DFT results

DFT-LDA run on hexagonal ScAg₅ (P-62m) finished: formation enthalpy = -0.16 eV/atom
HSE run on orthorhombic NbTi (Cmmm) finished: theoretical energy gap = 0.00 eV